PbSn2PoTe2 (I4/mmm), carriers: electrons; HSE06 without spin-orbit coupling, at 300 K; density-of-states mass of the electrons in HSE06 without spin-orbit coupling: 0.32 mₑ
cubic potassium tantalate, carriers: electrons; HSE06 without spin-orbit coupling, at 300 K; density-of-states mass of the electrons in HSE06 without spin-orbit coupling: 1.68 mₑ
CuTeBr (No. 91), carriers: electrons; HSE06 without spin-orbit coupling, at 300 K; density-of-states mass of the electrons in HSE06 without spin-orbit coupling: 1.52 mₑ